Computed values

Crystal  Case  Method  Remark  Log10 of the rate constant of crossing the barrier in s⁻¹ (from the adsorbed state, 100 °C)  Log10 of the rate constant of crossing the barrier in s⁻¹ (from the adsorbed state, 200 °C)  Log10 of the rate constant of crossing the barrier in s⁻¹ (from the adsorbed state, 300 °C)  Log10 of the rate constant of crossing the barrier in s⁻¹ (from the adsorbed state, 400 °C)
hydroxylated rutile-phase SnO2(110) bearing 4.7 terminal and 4.7 bridging OH groups per nm²  reaction O-H* + InCl3 → O-InCl2* + HCl (first ligand exchange), 1.29 nm² cell  transition-state theory on ωB97M-V//r²SCAN+rVV10  r2SCAN+rVV10 missed its lab check on barriers; other bonds change too; sensitive to the slab's thickness; the products lie above the transition state  -2.3  0.9  2.9  4.3